Calculated properties

According to r2SCAN+rVV10, monoclinic In4As2S3 in #9 has a volumetric mass density of 4.72 g/cc, a ΔE vs. competing phases of 61 meV per atom and a cohesion energy of 3.41 eV atom⁻¹.

At the r2SCAN+rVV10 level, monoclinic AuSbTe3 in #12 (spin-paired calculation) shows a volumetric mass density of 8.39 g/cc, a cohesion energy of 2.87 eV atom⁻¹ and a Fermi-level density of states of 0.499 per eV per atom.

According to DFT-r2SCAN, monoclinic Gd2NbO5 in #13 has a volumetric mass density of 6.96 g/cc, a ΔE vs. competing phases of 185 meV per atom and a cohesion energy of 6.85 eV atom⁻¹.

At the DFT-r2SCAN level, monoclinic Y2PtO5 in #12 shows a volumetric mass density of 6.90 g/cc, a ΔE vs. competing phases of 79 meV per atom and a cohesion energy of 6.19 eV atom⁻¹.

At the DFT-r2SCAN level, orthorhombic TiNbVSn in #47 shows a volumetric mass density of 7.33 g/cc, a ΔE vs. competing phases of 97 meV per atom, a cohesion energy of 4.97 eV atom⁻¹ and a Fermi-level density of states of 0.96 per eV per atom.

At the r2SCAN+U level, orthorhombic SrCo2O4 in #59 (spin-paired calculation) shows a volumetric mass density of 5.57 g/cc.

At the r2SCAN+rVV10 level, rhombohedral AlCrO4F in #160 shows a volumetric mass density of 2.73 g/cc, a ΔE vs. competing phases of 90 meV per atom and a cohesion energy of 5.25 eV atom⁻¹.

At the DFT-r2SCAN level, triclinic Zn6O5 in #2 shows a volumetric mass density of 5.77 g/cc and a cohesion energy of 3.50 eV atom⁻¹.

According to DFT-r2SCAN, Ru3Ge in P21/m has a volumetric mass density of 11.44 g/cc, a ΔE vs. competing phases of 52 meV per atom, a cohesion energy of 5.78 eV atom⁻¹ and a Fermi-level density of states of 0.52 per eV per atom.

According to r2SCAN+rVV10, orthorhombic Zn2ZrS4 in #58 has a volumetric mass density of 4.04 g/cc, a ΔE vs. competing phases of 32 meV per atom and a cohesion energy of 4.39 eV atom⁻¹.

At the DFT-r2SCAN level, rhombohedral Hf2Ti3Fe6Co2Sn3 in #166 shows a volumetric mass density of 9.32 g/cc, a ΔE vs. competing phases of 133 meV per atom, a cohesion energy of 4.79 eV atom⁻¹ and a Fermi-level density of states of 0.49 per eV per atom.

According to DFT-r2SCAN, rhombohedral CaIr3 in #160 has a volumetric mass density of 15.05 g/cc, a ΔE vs. competing phases of 40 meV per atom, a cohesion energy of 6.23 eV atom⁻¹ and a Fermi-level density of states of 0.78 per eV per atom.

According to DFT-r2SCAN, orthorhombic AcMnN2 in #64 has a volumetric mass density of 8.54 g/cc, a ΔE vs. competing phases of 35 meV per atom, a cohesion energy of 5.09 eV atom⁻¹ and a Fermi-level density of states of 0.06 per eV per atom.

At the DFT-r2SCAN level, rhombohedral ScZrN in #160 shows a volumetric mass density of 5.33 g/cc, a ΔE vs. competing phases of 43 meV per atom, a cohesion energy of 6.25 eV atom⁻¹ and a Fermi-level density of states of 0.40 per eV per atom.

According to DFT-r2SCAN, orthorhombic Ba2NiAlN3 in #63 has a volumetric mass density of 5.20 g/cc, a ΔE vs. competing phases of 138 meV per atom and a cohesion energy of 4.59 eV atom⁻¹.

According to DFT-r2SCAN, orthorhombic Y2O2(CN2) in #71 has a volumetric mass density of 3.52 g/cc, a ΔE vs. competing phases of 57 meV per atom and a cohesion energy of 6.79 eV atom⁻¹.

At the r2SCAN+U level, monoclinic BaMnCrO6 in #14 shows a volumetric mass density of 4.44 g/cc and a ΔE vs. competing phases of 38 meV per atom.

According to DFT-r2SCAN, orthorhombic CuSbSe in #31 has a volumetric mass density of 6.84 g/cc, a ΔE vs. competing phases of 62 meV per atom, a cohesion energy of 3.09 eV atom⁻¹ and a Fermi-level density of states of 0.34 per eV per atom.

At the r2SCAN+rVV10 level, triclinic Ni2TeS2 in #2 shows a volumetric mass density of 5.95 g/cc, a ΔE vs. competing phases of 50 meV per atom, a cohesion energy of 4.07 eV atom⁻¹ and a Fermi-level density of states of 0.44 per eV per atom.

At the DFT-r2SCAN level, In3Ge2 in Pm-3m shows a volumetric mass density of 6.83 g/cc, a ΔE vs. competing phases of 273 meV per atom, a cohesion energy of 2.72 eV atom⁻¹ and a Fermi-level density of states of 0.50 per eV per atom.

According to r2SCAN+rVV10, monoclinic IrZn2Sb in #12 has a volumetric mass density of 10.76 g/cc, a ΔE vs. competing phases of 59 meV per atom, a cohesion energy of 3.70 eV atom⁻¹ and a Fermi-level density of states of 0.28 per eV per atom.

According to DFT-r2SCAN, monoclinic Ga5Ge2 in #12 has a volumetric mass density of 5.62 g/cc, a ΔE vs. competing phases of 42 meV per atom, a cohesion energy of 3.09 eV atom⁻¹ and a Fermi-level density of states of 0.17 per eV per atom.

At the r2SCAN+U level, monoclinic La2Cu2Tc3O10 in #14 shows a volumetric mass density of 6.43 g/cc, a ΔE vs. competing phases of 80 meV per atom and a Fermi-level density of states of 0.03 per eV per atom.

At the DFT-r2SCAN level, V6CoNi in Pm-3 shows a volumetric mass density of 7.11 g/cc, a ΔE vs. competing phases of 3 meV per atom, a cohesion energy of 4.84 eV atom⁻¹ and a Fermi-level density of states of 0.98 per eV per atom.